Calculated properties

Q: What does PBEsol give for a (10$\bar{1}$0)-oriented LaNiIn surface (P$\bar{6}$2m) (t$_{film}$ = 19.2 Å)?
A: The WF is 2.84 eV.

Task: estimate the AM05 result for NbW$_2$Mo$_5$ (I4/mmm).
Answer: near-Fermi-level density of states (DOS, window half-width ≈ 0.4 eV) 0.509 states/eV per atom

Task: estimate the HSE06 result for Ba$_\text{Sr}$ (9-fold site) in Sr$_5$Ag$_2$In (Fmmm) (1/20 substitution).
Answer: near-Fermi-level density of states (DOS, window half-width ≈ 0.4 eV) 0.641 states/eV per atom

Task: estimate the r2SCAN result for S$_\text{O}$ in inverse perovskite Ba$_3$SiO (1/8 substitution).
Answer: unit-cell edge length a 7.776 Å, cell parameter along the b axis 10.86 Å, cell parameter along the c axis 7.584 Å, average distance from the dopant site to its 6 nearest neighbors 3.011 Å and change in average atomic volume 3.578 %